[r2SCAN+rVV10] BeSnP2 (I-42d), (112) surface (remark: may be polar): surface energy = 1.15 J/m²